| Crystal | Theory | Remark | Result |
|---|---|---|---|
| amorphous titanium aluminum niobium oxide (Ti0.38Al0.31Nb0.31O2) | DFT (r2SCAN) | a learned potential made the glass | DC dielectric constant 20.147 |
| a-Se-As-Ge (21 at.% As and 18 at.% Ge, balance Se) | DFT (r2SCAN) | a learned potential made the glass | DC dielectric constant 9.368 |
| a-Hf-Y-O (cation ratio Hf:Y = 88:12) | DFT (r2SCAN) | a learned potential made the glass | DC dielectric constant 19.588 |
| amorphous tantalum niobium tellurium oxide (Ta0.74Nb0.06Te0.2O2.4) | DFT (r2SCAN) | a learned potential made the glass | DC dielectric constant 20.620 |
| amorphous Ge32Si18Te50 | DFT (r2SCAN) | a learned potential made the glass | DC dielectric constant 19.817 |
| amorphous Si40Y32B28 oxide | DFT (r2SCAN) | a learned potential made the glass | DC dielectric constant 7.902 |
| amorphous Si80B20 oxynitride with 72% N | DFT (r2SCAN) | a learned potential made the glass | DC dielectric constant 6.903 |
| amorphous tin aluminum silicon zinc oxide (Sn0.49Al0.26Si0.16Zn0.09O1.78) | DFT (r2SCAN) | a learned potential made the glass | DC dielectric constant 10.590 |
| a-SiSb3Se6 | DFT (r2SCAN) | a learned potential made the glass | DC dielectric constant 17.705 |
| amorphous zirconium magnesium hafnium oxide (Zr0.66Mg0.24Hf0.1O1.76) | DFT (r2SCAN) | a learned potential made the glass | DC dielectric constant 23.313 |
| amorphous tantalum silicon strontium oxide (Ta0.53Si0.25Sr0.22O2.045) | DFT (r2SCAN) | a learned potential made the glass | DC dielectric constant 12.680 |
| a-GeSiTe3 | DFT (r2SCAN) | a learned potential made the glass | DC dielectric constant 15.701 |
| amorphous Zr48Al32Hf20 oxide | DFT (r2SCAN) | a learned potential made the glass | DC dielectric constant 19.825 |
| a-Si-P-Al-O (cation ratio Si:P:Al = 79:15:6) | DFT (r2SCAN) | a learned potential made the glass | DC dielectric constant 3.853 |
| amorphous Zr69Mg31 oxynitride with 23% N | DFT (r2SCAN) | a learned potential made the glass | DC dielectric constant 22.251 |
| amorphous hafnium aluminum silicon oxide (Hf0.62Al0.23Si0.15O1.885) | DFT (r2SCAN) | a learned potential made the glass | DC dielectric constant 14.689 |
| amorphous C46H32Si22 at 2.333 g/cm³ | DFT (r2SCAN) | a learned potential made the glass | DC dielectric constant 7.063 |
| a-Se-In-Ge (19 at.% In and 13 at.% Ge, balance Se) | DFT (r2SCAN) | a learned potential made the glass | DC dielectric constant 12.799 |
| amorphous Zr57Ti43 oxide | DFT (r2SCAN) | a learned potential made the glass | DC dielectric constant 31.669 |
| a-S-Se-Ge-As (31 at.% Se, 19 at.% Ge and 17 at.% As, balance S) | DFT (r2SCAN) | a learned potential made the glass | DC dielectric constant 8.181 |
| a-Te-Se-Ge (21 at.% Se and 16 at.% Ge, balance Te) | r²SCAN+rVV10 | a learned potential made the glass | relative permittivity εr (static) 28.6 |
| amorphous silicon barium boron lanthanum oxide (Si0.45Ba0.3B0.18La0.07O1.575) | DFT (r2SCAN) | a learned potential made the glass | DC dielectric constant 8.726 |
| amorphous Ge27Se45Te28 | DFT (r2SCAN) | a learned potential made the glass | DC dielectric constant 11.519 |
| a-ZrLaON (31.8 at.% Zr, 7 at.% La, 35.5 at.% O and 25.7 at.% N) | DFT (r2SCAN) | a learned potential made the glass | DC dielectric constant 28.206 |
| amorphous As29Ge22Sb10Te39 | DFT (r2SCAN) | a learned potential made the glass | DC dielectric constant 25.298 |
| amorphous indium tin hafnium oxide (In0.75Sn0.15Hf0.1O1.625) | DFT (r2SCAN) | a learned potential made the glass | DC dielectric constant 16.292 |
| amorphous Si57P27Ti16 oxide | DFT (r2SCAN) | a learned potential made the glass | DC dielectric constant 4.915 |
| amorphous Zn36Sn30Ga29In5 oxide | DFT (r2SCAN) | a learned potential made the glass | DC dielectric constant 13.223 |
| amorphous indium gallium tungsten oxide (In0.52Ga0.34W0.14O1.71) | DFT (r2SCAN) | a learned potential made the glass | DC dielectric constant 13.458 |
| a-SiCaON (28.7 at.% Si, 14.8 at.% Ca, 25.5 at.% O and 31.1 at.% N) | DFT (r2SCAN) | a learned potential made the glass | DC dielectric constant 9.817 |
| amorphous tin gallium zinc oxide (Sn0.74Ga0.18Zn0.08O1.83) | DFT (r2SCAN) | a learned potential made the glass | DC dielectric constant 14.622 |
| amorphous silicon yttrium aluminum oxide (Si0.55Y0.25Al0.2O1.775) | DFT (r2SCAN) | a learned potential made the glass | DC dielectric constant 7.847 |